Calculated properties

According to optB88-vdW//r2SCAN+rVV10, tricarbonyl(trimethylenemethane)ruthenium adsorbed on a full inhibitor layer of butanethiol (bound by BuSH + OH* → C4H9S* + H2O; 3.3 per nm²), less one molecule per cell, on amorphous HfO2 with 6.7 OH per nm² (1.19 nm² cell) (remark: not checked against measurements; one patch of a glass that a learned potential made) has an adsorption energy of the intact molecule, negative when bound of -0.85 eV.
At the rev-vdW-DF2//r2SCAN+rVV10 level, TiI4 adsorbed on a full inhibitor layer of butanethiol (bound by BuSH → C4H9S* + ½ H2; 5.6 per nm²) on bare TiN(100) (1.78 nm² cell) (remark: not checked against measurements; its electronic state is in doubt; the reference layer relaxed to a lower form) shows an adsorption energy of the intact molecule, negative when bound of -0.40 eV.
At the HSE06-D3(BJ)//r2SCAN+rVV10 level, bis(ethylcyclopentadienyl)ruthenium adsorbed on a full inhibitor layer of (dimethylamino)dimethyl(octyl)silane (bound by SiMe2(nOct)(NMe2) + H* → SiC10H23* + C2H7N; 2.8 per nm²) on amorphous SiO2 with 4.1 OH per nm² (1.45 nm² cell) (remark: not checked against measurements; one patch of a glass that a learned potential made; the slab has a lower form) shows an adsorption energy of the intact molecule, negative when bound of -1.08 eV.
According to r2SCAN+rVV10, (cyclopentadienyl)tris(dimethylamido)hafnium adsorbed on a full inhibitor layer of butyltrihydroxysilane (bound by Si(nBu)(OH)3 → SiC4H11O3* + ½ H2; 5.4 per nm²), less one molecule per cell, on clean W(110) surface (1.48 nm² surface unit cell) (remark: not checked against measurements; the reference layer relaxed to a lower form) has an adsorption energy of the intact molecule, negative when bound of -0.75 eV.
At the r2SCAN+rVV10 level, tetrakis(dimethylamido)hafnium adsorbed on a full inhibitor layer of butanoic acid (bound by nPrCOOH → C4H7O2* + ½ H2; 6.1 per nm²), less one molecule per cell, on clean Cu(111) surface (1.48 nm² surface unit cell) (remark: not checked against measurements) shows an adsorption energy of the intact molecule, negative when bound of -0.62 eV.
According to rev-vdW-DF2//r2SCAN+rVV10, tris(dimethylamino)silane adsorbed on a full inhibitor layer of butanethiol (bound by BuSH → C4H9S* + ½ H2; 5.7 per nm²) on clean Ru(0001) surface (1.57 nm² surface unit cell) (remark: not checked against measurements) has an adsorption energy of the intact molecule, negative when bound of -0.46 eV.